Calculated properties

Ta2RuCo [P4/mmm]; DFT (PBE) (remark: not the ground state); magnetic moment: 0.41 μB/atom
ZrAgGe [I4/mmm], +0.5% uniaxial strain parallel to [110]; PET-MAD-S 1.6 (machine-learned potential); atomic volume: 18.5 Å³ per atom